Computed values

r2SCAN+rVV10 gives the Au (111)/orthorhombic perovskite-type LaInO3 (100) interface an interfacial distance of 2.15 Å.

r2SCAN+rVV10 predicts that Ir(001) on Ta-ended TaN(10−11) (tungsten carbide structure) has an interfacial distance of 2.14 Å.

r2SCAN+rVV10 gives Be(0001) on KCl(110) (rock salt structure) an interfacial distance of 2.72 Å.

r2SCAN+rVV10 predicts that the Pd (001)/delafossite-type CuAlO2 (01−12) interface has an interfacial distance of 2.02 Å.